Simulation summary

* BeHgMgS₃ (space group Imm2), -1.5% biaxial strain in the (001) plane: PBEsol energy relative to the unstrained cell 2.113 meV/atom, mean in-plane stress, positive in tension -1.133 GPa
* LaYO3 (space group P-3m1), -1% uniaxial strain along [0001]: r2SCAN energy relative to the unstrained cell 0.586 meV/atom, uniaxial stress, positive in tension -1.090 GPa
* rhombohedral perovskite lanthanum gallate, +2.4% biaxial strain in the (0001) plane: PBEsol energy relative to the unstrained cell 15.01 meV/atom, mean in-plane stress, positive in tension 8.339 GPa
* Cd₃Cl₄HgTl₄ (space group I4̄2m), +2.4% biaxial strain in the (001) plane, other dimensions held: HSE06 energy relative to the unstrained cell 4.826 meV/atom, mean in-plane stress, positive in tension 0.967 GPa